DFT results

We ran vdW-DF-C09 on MnBr2 [C2/m] (at 0.5 GPa) and found that its largest spin moment on one atom is 4.413 μB. When MnBr2 (CdI2 type, P-3m1) at ambient pressure is measured, the ordered moment is 5 μB (for Mn).

When CdPO3 [R3, #146] (+2.4% [0001] uniaxial strain, lateral dimensions fixed) is calculated with SevenNet-l3i5 (machine-learned potential), the energy relative to the unstrained cell is 0.773 meV/atom and the uniaxial stress, positive in tension is 0.554 GPa.

We ran DFT (LDA) on SnMoS4 [P-6m2] (+1.5% biaxial strain in the (0001) plane) (remark: without LO-TO splitting) and found that its top optical phonon is 416 cm-1.

We ran PET-MAD-S 1.6 (machine-learned potential) on ordered Ga0.25Al0.75Sb [P-4m2, #115] and found that its volume is 29 Å³/atom.

We ran SevenNet-0 (machine-learned potential) on ordered Hf0.2Zr0.8S2 [I4/m, #87] and found that its bulk modulus is 129 GPa.

When rutile TaO2 [P42/mnm] is calculated with DFT-PBE, the density is 9.846 g/cm³, the mean distance to the nearest neighbour is 2.023 Å, the lattice constant a is 4.993 Å, the lattice constant c is 2.881 Å and the mean distance from the Ta site to its 6 nearest neighbours is 2.064 Å. In experiments on TaO2 (P42/mnm), the density is 10 g/cm³ (tetragonal, 298 K) and a = 4.709, c = 3.065 Å (tetragonal).

When Sc2Hf2Al3 [P6/mmm] is calculated with PET-MAD-S 1.6 (machine-learned potential), the shear modulus (Hill average) is 61.87 GPa, the Young's modulus (Hill average) is 147.5 GPa, the elastic constant C11 is 174.3 GPa, the elastic constant C12 is 33.76 GPa, the elastic constant C13 is 41.60 GPa and the elastic constant C33 is 137.6 GPa.

We ran PET-MAD-S 1.6 (machine-learned potential) on LiInTaP3 [Ama2, #40] (remark: doubtful: it relaxed to a cell whose proportions differ from the given one's by over 8%) and found that its shear modulus (Hill average) is 14.88 GPa and its Young's modulus (Hill average) is 40.27 GPa.

When PbAl2SnO6 [I-42m] (at 10 GPa) is calculated with PET-OMat-S (machine-learned potential), the volume is 10 Å³/atom.

When SrPbZr2O6 [P4/mmm, #123] is calculated with DFT-PBE, the volume is 15 Å³/atom.

We ran PET-OMAD-S (machine-learned potential) on hcp Cu [P63/mmc, #194] (+1% equibiaxial strain in (0001)) and found that its lowest optical phonon at the zone centre (negative if imaginary) is 105.5 cm⁻¹.

We ran DFT-PBE on anatase TiO2 [I41/amd] (-3% biaxial strain in the (001) plane) and found that its energy relative to the unstrained cell is 16.83 meV/atom and its mean in-plane stress, positive in tension is -7.570 GPa.

We ran rev-vdW-DF2 on GeInSb3Te7 [P3m1] and found that its energy of formation is -0.1 eV/atom.

We ran DFT-r2SCAN on ordered Ge0.25Si0.75O2 [C2, #5] (-1.2% equibiaxial strain in (001)) and found that its mean electron mass is 0.57 m_e.

When GaAl2PAs2 [I-4m2, #119] (+3% equibiaxial strain in (001)) is calculated with GFN1-xTB (tight binding), the lowest optical phonon at the zone centre (negative if imaginary) is 67.88 cm⁻¹.

We ran PET-OMat-S (machine-learned potential) on IrNiGe2 [Pmn21] and found that its energy of formation is -0.3 eV/atom.